With r2SCAN, we obtain for BaAu5 in P6/mmm a density of 13.89 g/cm³, a mean distance to the nearest neighbour of 2.908 Å, a lattice constant a of 5.880 Å and a mean distance from the Ba site to its 18 nearest neighbours of 3.596 Å. In the lab, it shows a = 5.69, c = 4.54 Å (CaZn5 type).
With PBEsol, we obtain for K2MnF6 in Fm-3m a density of 3.044 g/cm³, a mean distance to the nearest neighbour of 2.052 Å, a lattice constant a of 8.139 Å and a mean distance from the K site to its 12 nearest neighbours of 2.886 Å. As measured, it has a density of 2.891 g/cm³ (cubic, K2PtCl6 type, X-ray diffraction) and a = 8.28 Å (cubic, K2PtCl6 type, X-ray diffraction).
Calculations on rock-salt ZrN in Fm-3m (+4.5% biaxial strain in the (110) plane) with PBEsol yield a density of 6.986 g/cm³, a mean distance to the nearest neighbour of 2.296 Å, a shortest distance from N to its first shell of neighbours of 2.296 Å, a longest distance from N to its first shell of neighbours of 2.378 Å and a strain normal to the (110) plane of -2.862 %. In the lab, unstrained ZrN (Fm-3m) shows a density of 7.35 g/cm³ (theoretical full density).
With PBEsol, we obtain for hexagonal Ru2C3 in P63/mmc a density of 8.698 g/cm³, a mean distance to the nearest neighbour of 1.865 Å, a lattice constant a of 2.649 Å, a lattice constant c of 14.97 Å and a mean distance from the C site to its first shell of neighbours of 1.813 Å.
With PBE, we obtain for tetragonal TaNbSe5 in I4mm a density of 3.952 g/cm³, a mean distance to the nearest neighbour of 2.451 Å, a lattice constant a of 6.842 Å, a lattice constant c of 12.00 Å and a mean distance from the Se site to its 2 nearest neighbours of 2.474 Å.
Calculations on YInN2 in P4/mmm with PBE yield a density of 6.832 g/cm³, a mean distance to the nearest neighbour of 2.414 Å, a lattice constant a of 3.415 Å, a lattice constant c of 4.831 Å and a mean distance from the Y site to its 6 nearest neighbours of 2.415 Å.
With PBEsol, we obtain for monoclinic C2Si3 in Cm a density of 3.018 g/cm³, a mean distance to the nearest neighbour of 1.835 Å, a lattice constant a of 17.09 Å, a lattice constant b of 3.140 Å, a lattice constant c of 4.608 Å and a β of the conventional cell of 105.5 °.
Calculations on periclase (MgO) (+0.75% uniaxial strain along [110]) with PBE yield a density of 3.478 g/cm³, a mean distance to the nearest neighbour of 2.118 Å, a shortest distance from O to its first shell of neighbours of 2.118 Å, a longest distance from O to its first shell of neighbours of 2.131 Å and a mean transverse strain of -0.130 %. As measured, unstrained MgO (periclase, Fm-3m) has a density of 3.6 g/cm³ (298 K).
Calculations on rhombohedral CuAl in R-3m with r2SCAN yield a density of 5.644 g/cm³, a mean distance to the nearest neighbour of 2.585 Å, a lattice constant a of 2.744 Å, a lattice constant c of 12.26 Å and a mean distance from the Cu site to its 6 nearest neighbours of 2.585 Å. In experiments on CuAl (η, C2/m), the density is 5.31 g/cm³.
Calculations on rhombohedral FePt3Si4 in R3 with PBEsol yield a density of 11.67 g/cm³, a mean distance to the nearest neighbour of 2.396 Å, a lattice constant a of 6.808 Å, a lattice constant c of 8.011 Å and a mean distance from the Pt site to its 13 nearest neighbours of 2.757 Å.
With PBEsol, we obtain for cubic Cs2OsBr6 in Fm-3m a density of 5.280 g/cm³, a mean distance to the nearest neighbour of 2.760 Å, a lattice constant a of 10.56 Å and a mean distance from the Cs site to its 12 nearest neighbours of 3.736 Å. In the lab, Cs2OsBr6 (Fm-3m) shows a = 10.71 Å.
With PBEsol, we obtain for orthorhombic Au2SnTe3 in Imm2 a density of 7.779 g/cm³, a mean distance to the nearest neighbour of 2.710 Å, a lattice constant a of 4.554 Å, a lattice constant b of 13.40 Å, a lattice constant c of 6.265 Å and a mean distance from the Te site to its 4 nearest neighbours of 2.750 Å.
Calculations on hexagonal Nb2MnCo3 in P63/mmc with r2SCAN yield a density of 8.716 g/cm³, a mean distance to the nearest neighbour of 2.493 Å, a lattice constant a of 4.876 Å, a lattice constant c of 7.727 Å and a mean distance from the Mn site to its 6 nearest neighbours of 2.410 Å.
With r2SCAN, we obtain for trigonal SnZn2SeTe2 in P-3m1 a density of 6.615 g/cm³, a mean distance to the nearest neighbour of 2.854 Å, a lattice constant a of 4.093 Å, a lattice constant c of 10.10 Å and a mean distance from the Zn site to its 6 nearest neighbours of 2.817 Å.
Calculations on HfSeTe in P-6m2 with PBE+D3(BJ) yield a density of 8.072 g/cm³, a mean distance to the nearest neighbour of 2.788 Å, a lattice constant a of 3.715 Å, a lattice constant c of 13.26 Å and a mean distance from the Hf site to its 6 nearest neighbours of 2.788 Å.
With PBEsol, we obtain for hexagonal ordered Co2Sn0.5Ge0.5 in P-6m2 a density of 9.636 g/cm³, a mean distance to the nearest neighbour of 2.392 Å, a lattice constant a of 4.103 Å, a lattice constant c of 5.048 Å and a mean distance from the Sn site to its 11 nearest neighbours of 2.580 Å.